BiSb3Se2Te4, freestanding sheet
functional: HSE
E_vac − E_CBM: 4.39 eV